Computed values

| crystal | system | method | remark | Ga 1s binding energy shift without final-state effects, relative to the Ga average in the defect-free film [eV] | initial-state contribution to the Ga 1s binding energy shift, referenced to the same atom with no defect present [eV] |
|---|---|---|---|---|---|
| amorphous InGaZnO4 of low density (5.24 g/cm³) | Ga atom (bonded to 5 O; 3.64 Å from the defect) at interstitial H (charge -1; as H on metal; nearest metals Ga at 1.5 Å, Zn at 2.7 Å, Ga at 2.8 Å, Ga at 3.0 Å and In at 3.0 Å) | r²SCAN | not checked against measurements; a learned potential made the glass; usually not the lowest form at this charge; without the cell's charged background, about 0.2 eV higher per unit of positive charge; with the core hole its sign may differ | 0.25 | 0.15 |